Simulation summary

[harmonic transition-state theory on rev-vdW-DF2] the reaction MoBr4* + SiCl3* → MoBr3* + SiBrCl3* on Si-terminated Mo3Si(110) (remark: this method missed its lab check on barriers; an adsorbed state has a lower form, perhaps behind a barrier; a lower minimum than the products' lies just after the saddle): log10 of the reverse rate constant in s⁻¹ at 300 °C, per site at unit coverages = 10.9
[harmonic transition-state theory on optB88-vdW//rev-vdW-DF2] elementary step Al(CH2CHCH2)(C2H5)2* → Al(C2H5)2* + CH2CHCH2* on CoAl(110) with mixed Al/Co termination (remark: the same calculation in rev-vdW-DF2 missed its lab check on barriers; the saddle has no imaginary mode on a rigid slab): log10 of the reverse rate constant in s⁻¹ at 300 °C, per site at unit coverages = 11.1, log10 of the reaction probability per incident gas molecule at 300 °C = 0.0